Simulation summary

According to PBEsol, Y₂PF₃ (space group Cmmm) (remark: doubtful: two programs disagree under PBEsol) has a lowest optical phonon frequency at Γ (imaginary shown as negative) of -61.76 cm⁻¹. According to PET-MAD-S 1.6 (machine-learned potential), PdNiSi2 (space group P4mm) (at 4.5 GPa) has a lowest optical phonon frequency at Γ (imaginary shown as negative) of 148.7 cm⁻¹. According to PBEsol+D3(BJ), Zr₂LaKO₆ (space group I-42m) has a lowest optical phonon frequency at Γ (imaginary shown as negative) of -97.09 cm⁻¹. At the PET-OMat-S (machine-learned potential) level, AlCr₄S₈ (space group F-43m) shows a lowest optical phonon frequency at Γ (imaginary shown as negative) of 144.0 cm⁻¹. At the PBEsol level, CSi3O8 (space group R3m) shows a lowest optical phonon frequency at Γ (imaginary shown as negative) of -206.9 cm⁻¹. According to PBEsol, BiBa₂SbO₆ (space group R-3) (-1.6% biaxial strain in the (10-10) plane) has a lowest optical phonon frequency at Γ (imaginary shown as negative) of 65.98 cm⁻¹. At the r2SCAN level, ordered In₀.₇₅Sc₀.₂₅N (space group P3m1) shows a lowest optical phonon frequency at Γ (imaginary shown as negative) of 68.08 cm⁻¹. At the PBE level, Ge3Si (space group R3m) (+2.4% biaxial strain in the (11-20) plane, other dimensions held) shows a lowest optical phonon frequency at Γ (imaginary shown as negative) of 71.74 cm⁻¹. At the PBE level, ordered ZnS₀.₅Se₀.₂₅Te₀.₂₅ (space group P3m1) shows a lowest optical phonon frequency at Γ (imaginary shown as negative) of 39.30 cm⁻¹. At the PBE level, lithium aluminium oxide (space group Cmmm) shows a lowest optical phonon frequency at Γ (imaginary shown as negative) of 106.7 cm⁻¹. According to RPBE+D3, elemental sulfur (space group P3₁21) (remark: doubtful: it relaxed to a cell whose proportions differ from the given one's by over 8%) has a lowest optical phonon frequency at Γ (imaginary shown as negative) of 99.24 cm⁻¹. At the SevenNet-l3i5 (machine-learned potential) level, AlNiRu₂ (space group Fm-3m) shows a lowest optical phonon frequency at Γ (imaginary shown as negative) of 168.2 cm⁻¹.